Q: What does r2SCAN+rVV10 give for a Vac_As⁰ center in AsCaMn₂N (Cmcm) (30 atoms per supercell, pure elements as reference) (remark: doubtful: it includes the strain energy of another functional's geometry)?
A: The E_form is 3.53 eV.

Task: estimate the HSE06 result for a Ga_Mg center in Ca₂MgO₃ (P3̄m1) (1 out of 4).
Answer: substitutional energy 4.13 eV